First-principles data

| Formula | System | Functional | Remark | Energy difference between substitutional F and the most stable state of F there [eV] | Relative energy of the substitutional F–vacancy pair on Rh sites, referenced to the most stable F state there [eV] | Energy difference between interstitial F and the most stable state of F there [eV] |
|---|---|---|---|---|---|---|
| grain boundary diffusion of F along the Σ7 (321)[1̄11] symmetric tilt boundary in fcc Rh | - | DFT (r2SCAN) | this method missed its lab check | 0.00 | 0.40 | 0.67 |
| F diffusion along the Rh(111)/Ti-terminated TiN(111) coincidence interface | surface cell ratio 16:13, misorientation 13.9°, ε1 = -0.4% and ε2 = -0.4% in TiN | DFT (PBEsol) | the same calculation in r2SCAN missed its lab check; an idealized interface | 0.20 | 0.93 | 0.00 |